Simulation summary

Task: estimate the r2SCAN + T-matrix and Boltzmann transport result for substitutional tantalum on the aluminum site in α-Al2O3 (space group R-3c) (charge state +2, free-carrier scattering neglected, defect concentration 1 × 10²⁰ cm⁻³, T = 300 K, RTA) (remark: this method missed its lab check on dopants that give free carriers; the defect's scattering is probably a little low; may not be converged in the phonon mesh).
Answer: phonon frequency (below which 50% of the heat is carried) 5.4 THz and phonon mean free path (below which 50% of the heat is carried) 28 nm